Crystal	Case	Functional	Remark	Isotropic ¹⁷O hyperfine coupling [MHz]	Principal ¹⁷O hyperfine value (smallest in size) [MHz]	Principal ¹⁷O hyperfine value (middle in size) [MHz]	Principal ¹⁷O hyperfine value (largest in size) [MHz]
a-InGaZnO4 (cooling rate 270 K/ps)	O atom (neighbours In at 2.02 Å (which has 5 O), In at 2.16 Å (5 O), In at 2.25 Å (5 O); 2.64 Å from the defect) at an O vacancy (charge +1; the missing O was bonded to 3 In and 1 Ga; nearest metals In at 2.1 Å, In at 2.3 Å, Ga at 2.7 Å, In at 2.8 Å and In at 3.6 Å)	LAK on r2SCAN geometries	not checked against measurements; a learned potential made the glass; it may ionize in a larger cell; this form is never the stable one in HSE06	-89.0	-77.0	-78.0	-110